With r2SCAN+rVV10, we obtain for Bi5AuBa2 in I4mm, #107 a maximum ρλ over the transport axes of 34.2 ×10⁻¹⁶ Ω m².

With r2SCAN, we obtain for La2Pd4InSb3 in P-4m2 a maximum ρλ over the transport axes of 28.8 ×10⁻¹⁶ Ω m².

Calculations on LaYZn2Ge2 in P63/mmc with r2SCAN yield a maximum ρλ over the transport axes of 69.4 ×10⁻¹⁶ Ω m².

Calculations on AlCuTi4C2 in P-6m2, #187 with r2SCAN yield a maximum ρλ over the transport axes of 32.0 ×10⁻¹⁶ Ω m² and a degree of transport spin polarisation of 16 %.

Calculations on Sc2Ni3Ru in P63/mmc with r2SCAN yield a maximum ρλ over the transport axes of 15.9 ×10⁻¹⁶ Ω m² and a degree of transport spin polarisation of 19 %.

With r2SCAN+rVV10, we obtain for La5IrSe4 in I4/mmm a maximum ρλ over the transport axes of 46.7 ×10⁻¹⁶ Ω m².

Calculations on Pd7HfSb2 in I4/mmm, #139 with r2SCAN yield a maximum ρλ over the transport axes of 37.3 ×10⁻¹⁶ Ω m².

With r2SCAN, we obtain for La6Ir3Sn in P21/m a maximum ρλ over the transport axes of 56.0 ×10⁻¹⁶ Ω m².

With r2SCAN, we obtain for Pr5Tl3 in I4/mcm a maximum ρλ over the transport axes of 56.9 ×10⁻¹⁶ Ω m² and a degree of transport spin polarisation of -22 %.

Calculations on Ni12SiB5 in Immm, #71 with r2SCAN yield a maximum ρλ over the transport axes of 19.2 ×10⁻¹⁶ Ω m².

Calculations on AgPd2IrSc4 in R-3m, #166 with r2SCAN yield a maximum ρλ over the transport axes of 13.5 ×10⁻¹⁶ Ω m².

With r2SCAN, we obtain for CuAg2Au in P4mm a maximum ρλ over the transport axes of 10.3 ×10⁻¹⁶ Ω m².